Within optB88-vdW//rev-vdW-DF2, the reaction HCOOH* → COOH* + H* on Ru(10-15) precovered with 1.8 (Cp) per nm² (1.69 nm² cell) (remark: the same calculation in rev-vdW-DF2 missed its lab check on clean surfaces' barriers; any barrier to entering the layer is left out; no saddle, as the path falls straight to the products) is found to have a top of the proposed energy profile, with the gas-phase reactant as the zero of energy of -1.15 eV. the MoSi2(112) surface reaction MoO2Br2* → MoO2Br* + Br* (tetragonal structure, Si-terminated slab, 6.5 at./nm² of preadsorbed Br) (supercell area of 1.24 nm²) was studied in rev-vdW-DF2 (remark: this method missed its lab check on clean surfaces' barriers; the layer has a lower arrangement that the search missed; the surface itself rearranges; no saddle, and the path may rise further), where its top of the proposed energy profile, with the gas-phase reactant as the zero of energy equals -1.11 eV. the reaction Si3H8* → SiH3SiH2* + SiH3* on Si-terminated Mo3Si(110) precovered with 5.9 I per nm² (1.35 nm² cell) was studied in optB88-vdW//rev-vdW-DF2 (remark: the same calculation in rev-vdW-DF2 missed its lab check on clean surfaces' barriers; the layer rearranges into a higher form than its reference, and a lower one may exist; no saddle, and the path may rise further), where its top of the proposed energy profile, with the gas-phase reactant as the zero of energy equals 1.24 eV.